Computed values

Q: What does RPBE give for Zn/Ag(100) (single adatom) (remark: the same calculation in r2SCAN+rVV10 missed its lab check on barriers)?
A: The minimum activation energy for surface diffusion by hopping is 0.219 eV and the adatom–substrate atom exchange barrier is 0.323 eV.

Task: estimate the DFT-PBEsol result for an isolated In adatom on a 1T-SnS₂ monolayer (remark: the same calculation in r2SCAN+rVV10 missed its lab check on barriers).
Answer: minimum activation energy for surface diffusion by hopping 0.149 eV

Q: What does r2SCAN+rVV10 give for a single Zn adatom on α-quartz SiO2(0001) with 9.7 geminal silanols per nm² (remark: this method missed its lab check on barriers; the adatom is only metastable, as it can react with the surface)?
A: The minimum activation energy for surface diffusion by hopping is 0.064 eV.

Q: What does r2SCAN+rVV10 give for an isolated Zn adatom on H-covered Ru(0001) (1 ML H, fcc sites) (remark: this method missed its lab check on barriers)?
A: The minimum activation energy for surface diffusion by hopping is 0.239 eV.